First-principles data

At the r²SCAN molecular dynamics level, the recoil ejection of HfBr2 from the surface of m-HfO₂(1̄11) surface, modified from bare by replacing O with 2 Br (0.8 nm⁻²) (18.18 eV recoil along the outward surface normal applied to HfBr₂ as a unit, bridging ligands included, 5 Hf-O and 3 Br-Hf surface bonds, Hf 1.98 Å beneath the topmost atom, 1.31 nm² supercell, T = 0 K, single MD trajectory, fragment taken as the kicked atoms with any ligands carried along, less any that detached) shows a kinetic energy of the departing fragment along the normal (at 172.42 fs) of 2.21 eV, a kinetic energy of the departing fragment along the normal (at 220.42 fs) of 1.51 eV and a kinetic energy of the departing fragment along the normal (at 283.32 fs) of 0.88 eV.